Simulation summary

Formula  Case  Functional  Remark  r(Cl-W) [angstrom]  Δz above the uppermost heavy atom of the adsorbate-free surface [angstrom]
Rh(111) (clean surface)  Cl atom (bonded to W) of intact adsorbed WCl5, surface concentration Γ = 1.01 nm⁻²  r2SCAN+rVV10  includes a rearrangement of the slab; may be in another magnetic state; at best metastable, as a reacted form is lower  2.33  4.5